Calculated properties

With B2GP-PLYP-D3(BJ)//ωB97X-D3(BJ), we obtain for e + GeCl(OH)$_2$ → Cl + Ge(OH)$_2$+ + 2e (dissociative ionization, gas phase) (remark: not checked against measurements) a thermochemical onset at 0 K of 11.49 eV.
With ωB97M-V//ωB97X-D3(BJ), we obtain for the gas-phase dissociative ionization e⁻ + CF3OCH3 → CH3OCF2⁺ + F + 2 e⁻ (parent molecule: methyl trifluoromethyl ether) a thermochemical onset at 0 K of 12.61 eV.
With ωB97M-V//ωB97X-D3(BJ), we obtain for the gas-phase dissociative electron attachment e⁻ + Al(nBu)Cl2 → AlCl2 + nBu⁻ (remark: not checked against measurements) a thermochemical onset at 0 K of 3.56 eV.
Calculations on the gas-phase dissociative ionization e⁻ + WCp2H2 → WCp2H⁺ + H + 2 e⁻ with B2GP-PLYP-D3(BJ)//ωB97X-D3(BJ) (remark: not checked against measurements) yield a thermochemical onset at 0 K of 9.12 eV.
With ωB97M-V//ωB97X-D3(BJ), we obtain for the gas-phase ion-pair formation e⁻ + Sn(acac) → Sn⁺ + acac⁻ + e⁻ (acac: acetylacetonato) (remark: not checked against measurements) a thermochemical onset at 0 K of 7.87 eV.
With PBE0-D3(BJ)//ωB97X-D3(BJ), we obtain for the gas-phase ion-pair formation e⁻ + AlCl2(OSiH3) → AlCl2⁻ + SiH3O⁺ (rearranged) + e⁻ (remark: not checked against measurements) a thermochemical onset at 0 K of 9.47 eV.
With PBE0-D3(BJ)//ωB97X-D3(BJ), we obtain for the AlH(NH$_2$) + H⁻ channel of DEA to gaseous AlH$_2$(NH$_2$) (remark: not checked against measurements) a thermochemical onset at 0 K of 2.85 eV.
With B2GP-PLYP-D3(BJ)//ωB97X-D3(BJ), we obtain for dissociative electron ionisation of an isolated RhClBr$_2$ molecule giving neutral RhClBr, Br⁺ and 2 outgoing electrons (remark: not checked against measurements; a ground state's spin is unsure) a thermochemical onset at 0 K of 13.69 eV.